Calculated properties

At the HSE06 level, a (001)-oriented slab of Al4MoTi (~12 Å thick ({001} of the parent tetragonal lattice), outermost Ti replaced by Cu) shows an electronic density of states near the Fermi level (within about 0.2 eV) of 0.555 states/eV per atom.

At the HSE06 level, the neutral La vacancy in Cu4FeLa4BaO13 in P4/m (46 atoms/cell) shows an electronic density of states near the Fermi level (within about 0.4 eV) of 0.073 states/eV per atom, a DOS spin polarization near EF of 99.57 %, a total magnetic moment per cell of 13 Bohr magnetons and a largest atomic spin magnetic moment of 3.860 Bohr magnetons.

At the PBEsol level, MnTl2Br6 in Fm-3m shows an a-axis lattice constant of 10.03 angstrom, a D_calc of 6.207 g/cm³, a nearest-neighbor distance averaged over all atoms of 2.666 angstrom and an average nearest-neighbor distance for bromine atoms of 2.414 angstrom.

According to r2SCAN, TaCoGe in P-43m has a heat of formation of -0.07 eV per atom.

According to HSE06, a W-on-Cr substitution in C11b AlCr2 in I4/mmm (1-in-18 replacement) has a ΔE_sub of -0.42 eV.

At the r2SCAN level, Al3CoRh2 in P4/mmm shows an electronic density of states near the Fermi level (within about 0.4 eV) of 0.242 states/eV per atom, a DOS spin polarization near EF of 30.23 % and a largest atomic spin magnetic moment of 0.676 Bohr magnetons.

At the PBEsol level, the neutral Ge vacancy in GaCo2Ge in Fm-3m (32 atoms/cell) shows an electronic density of states near the Fermi level (within about 0.4 eV) of 0.617 states/eV per atom, a DOS spin polarization near EF of 19.51 % and a largest atomic spin magnetic moment of 0.465 Bohr magnetons.

At the LDA level, an Al-on-Mg substitution (site 1 of 3) in SnGa2Mg3O8 in Cm (1-in-6 replacement) shows a theoretical maximum bandgap in the neighbourhood of the Fermi energy of 2.014 eV and a theoretical energy of the lowest unoccupied state relative to the highest occupied state of 0.000 eV.

At the r2SCAN+SOC level, B2 ScPt in Pm-3m shows a theoretical band gap Eg of 0.00 eV. As measured, ScPt (Pm-3m) has a band gap of 0 eV (CsCl type, a metal, no gap).

At the r2SCAN level, a Ga-on-Sn substitution (site 3 of 3) in Sn4Pt3La2Mg in C222 (1-in-12 replacement) shows a ΔE_sub of 0.00 eV.

At the mBEEF level, the (100) AgAu3 surface in I4/mmm (slab thickness = 4.1 Å) shows an electronic density of states near the Fermi level (within about 0.2 eV) of 0.289 states/eV per atom.

According to PBEsol, the (101) Cu4Ni surface in I4/mmm (slab thickness = 9.9 Å) has an electronic density of states near the Fermi level (within about 0.2 eV) of 0.617 states/eV per atom.